First-principles data

We ran r2SCAN+rVV10 on β-iron monoselenide (P4/nmm, #129) and found that its hole effective mass in the ab plane is 1.2 mₑ.